Computed values

We ran r2SCAN+rVV10 on C16H20N2 in P21/c and found that its n-type DOS effective mass is 5.5 m_e, its effective DOS Nc (T = 300 K) is 3.3e+20 per cm³, its energy of the next conduction band above the lowest one is 0.00 eV, its hole effective mass is 3.4 m_e, its hole density-of-states effective mass is 4.1 m_e and its effective density of states for holes at T = 300 K is 2.1e+20 per cm³. When HfZrCu2Ga2 in P-6m2 is calculated with r²SCAN, the N(EF) including spin-orbit coupling is 0.23 per eV per atom.